Simulation summary

| compound | symmetry | system | theory | remark | result |
|---|---|---|---|---|---|
| YSc2InN4 | R-3m, #166 | neutral antisite indium on the scandium sublattice, 32-atom simulation cell, with respect to the elemental phases | r2SCAN | - | ΔEf 4.51 eV |
| ordered SnS0.8Se1.2 | P-3m1, #164 | - | r2SCAN+rVV10 | doubtful: it includes the strain energy of another functional's geometry | formation energy per atom -0.49 eV per atom |
| Nb2MoN3 | Cmcm, #63 | neutral niobium-site vacancy, 36-atom simulation cell, with respect to the elemental phases | LDA | - | ΔEf 1.21 eV |
| NiIn2 | I4/mcm, #140 | (101)-oriented surface, 8.4 Å thick | PBE | - | WF 4.21 eV |
| AuCu3Sn4 | C2/m, #12 | (010)-oriented surface, 10.7 Å thick | LDA | - | WF 4.42 eV |
| SiC3 | R3m, #160 | (11-20)-oriented surface, 7.1 Å thick | PBE+rVV10L | - | theoretical VBM–CBM gap 0.00 eV |
| ordered W0.5Mo0.5STe | Cm, #8 | - | rev-vdW-DF2 | - | volume per atom 22.2 Å3/atom |
| ZnCdSn2O6 | R3 | - | r2SCAN | - | effective mass of electrons 0.21 mₑ |